DFT results

wurtzite GaN (P63mc), Mn on Ga's site next to Si on Ga's site, charge 0, spin 5/2, about Cs symmetry, nucleus: Ga with 4 N at 1.91 to 1.96 Å, 3.18 Å from the atom with the most spin
functional: HSE06
remark: the isotropic part lacks core polarization
principal ⁶⁹Ga hyperfine value (smallest in size): 7.24 MHz
principal ⁶⁹Ga hyperfine value (middle in size): 8.04 MHz
principal ⁶⁹Ga hyperfine value (largest in size): 9.52 MHz